Simulation summary

clean Mo(110), surface Mo atom (bonded to H and 10 Mo, and to Si of the adsorbate; level with the adsorbate-free surface's top heavy atom) beside intact adsorbed SiH2, surface coverage 0.89 nm⁻² by r2SCAN+rVV10 (remark: at best metastable, as a reacted form is lower) => molybdenum–hydrogen bond length 1.83 angstrom, lower end of the Mo–Mo bond-length range 2.68 angstrom, longest Mo-Mo bond distance 3.23 angstrom, d(Mo–Si_ads) 2.47 angstrom